{"formula": "La2FePdO6", "sg": "R-3", "case": "neutral La vacancy, 30-atom cell", "xc": "MS1", "remark": "not the ground state", "average DOS within approximately ±0.4 eV of the Fermi level [states/eV per atom]": 0.048, "spin polarization near the Fermi level [%]": -4.13, "M_tot per cell [μ_B]": 15, "largest atomic spin magnetic moment [μ_B]": 3.989}
{"formula": "Ge3Hf8Ni", "sg": "P422", "xc": "PBEsol", "remark": "doubtful", "average DOS within approximately ±0.4 eV of the Fermi level [states/eV per atom]": 0.794}
{"formula": "Sr3ZrFe2O9", "sg": "P-3m1", "case": "Rh substituting for Fe, 1 in 6", "xc": "r2SCAN", "average DOS within approximately ±0.4 eV of the Fermi level [states/eV per atom]": 0.115, "spin polarization near the Fermi level [%]": -3.03, "M_tot per cell [μ_B]": 19, "largest atomic spin magnetic moment [μ_B]": 3.651}
{"formula": "Mg3ZrPt2", "sg": "Pmc21", "xc": "PBEsol", "average DOS within approximately ±0.4 eV of the Fermi level [states/eV per atom]": 0.511}
{"formula": "Mg4TiIn", "sg": "Amm2", "xc": "r2SCAN", "average DOS within approximately ±0.4 eV of the Fermi level [states/eV per atom]": 0.594, "spin polarization near the Fermi level [%]": 11.95, "largest atomic spin magnetic moment [μ_B]": 1.436, "ΔH_mix relative to Ti5In (Amm2) and Mg5In (Amm2) [meV atom⁻¹]": 89.11}
{"formula": "BaLa2Mg3", "sg": "P4/mmm", "xc": "optB88-vdW", "average DOS within approximately ±0.4 eV of the Fermi level [states/eV per atom]": 1.002}
{"formula": "MoNb2Se2Te4", "sg": "P3m1", "xc": "optB88-vdW", "average DOS within approximately ±0.4 eV of the Fermi level [states/eV per atom]": 0.640}
{"formula": "Cu5Pd", "sg": "Cmmm", "case": "Ag_Cu (site 1 of 3), sublattice concentration 1/30", "xc": "r2SCAN", "average DOS within approximately ±0.4 eV of the Fermi level [states/eV per atom]": 0.293}
{"formula": "As3GeLa2Pd4", "sg": "C222", "xc": "PBEsol", "average DOS within approximately ±0.4 eV of the Fermi level [states/eV per atom]": 0.426}
{"formula": "MoSi7C8", "sg": "I-4m2", "xc": "r2SCAN", "average DOS within approximately ±0.4 eV of the Fermi level [states/eV per atom]": 0.072, "spin polarization near the Fermi level [%]": 52.74, "largest atomic spin magnetic moment [μ_B]": 1.105}
{"formula": "BIr4Mg2Sc2", "sg": "I4/mmm", "case": "N_B, sublattice concentration 1/4", "xc": "r²SCAN+SOC", "average DOS within approximately ±0.4 eV of the Fermi level [states/eV per atom]": 0.246}
{"formula": "BiCoCuSn", "sg": "P3m1", "case": "V_Bi (q = 0), calculated in a cell of 36 atoms", "xc": "HSE06", "average DOS within approximately ±0.4 eV of the Fermi level [states/eV per atom]": 0.450}